First-principles data

Crystal & Space group & Case & Functional & Result \\
\hline
PtPdSi2 & P2_1/m & - & DFT (PBE) & density of states within about 0.2 eV of the Fermi energy 0.236 states/eV per atom \\
MgAl2 & Fd-3m & +1.5% biaxial strain in the (001) plane & MACE-MPA-0 (machine-learned potential) & wavenumber of the lowest-lying optical phonon at the Brillouin zone centre (negative if imaginary) 104.1 cm⁻¹ \\
NbSe2 & P6_3/mmc & at 2 GPa & optB88-vdW & density of states within about 0.2 eV of the Fermi energy 0.848 states/eV per atom \\
In3AlN4 & P-43m & on the lattice of Ga3AlN4 & DFT (PBEsol) & static k value 9 \\